Formula, Symmetry, Case, measured, Method, Remark, Result
Zn2Hg2STe3, Cm, "neutral Zn monovacancy (next to 4 Te), 32-atom cell", -, r2SCAN, -, mean outward shift of the defect site's first shell of neighbours -0.178 Å; largest shift of a host atom 0.419 Å
ScHf2Al3, Imma, -, -, PET-OMAD-S (machine-learned potential), -, elastic Debye temperature 347.0 K
AlAu4, I4/m, "(110) facet, 10.2 Å film", "bulk AlAu4 (cubic): band gap = 0 eV (metallic, no gap)", HSE06, -, calculated band gap 0.00 eV
SnTiSr2O6, Fm-3m, -, -, PBEsol, -, calculated band gap 3.16 eV
Zn2AuPt3, P4/mmm, "(110) facet, 10.1 Å film", -, r2SCAN, doubtful, density of states within about 0.2 eV of the Fermi level 0.304 states/eV per atom
ZnRh2Y2, C2/c, "(100) facet, 19.1 Å film", -, HSE12s, doubtful: it includes the strain energy of another functional's geometry, surface energy 1.32 J/m²
ZnIr2Hf, Fm-3m, -, -, rev-vdW-DF2, doubtful, density of states within about 0.4 eV of the Fermi level 0.176 states/eV per atom
In4AuSb, R-3m, "(11-20) facet, 6.9 Å film", -, PBEsol, -, surface energy 0.52 J/m²